Zr_Mo–H_ad defect pair in a free-standing trigonal-prismatic (2H) MoSe2 monolayer was studied in HSE06 (remark: the same atoms are lower as another defect; such sites, shapes and spins missed their lab check), where its Zr–H bond length to the nearest neighbor (q = +1) equals 2.09 Å, its Bader partial charge on the Zr atom, cell charge +1 equals 1.79 e, its H–Se bond length to the nearest neighbor (q = +1) equals 1.56 Å, its Bader partial charge on the H atom, cell charge +1 equals -0.09 e, its M_tot (spin only, q = 0) equals 1 μ_B and its Zr–H bond length to the nearest neighbor (q = 0) equals 2.07 Å.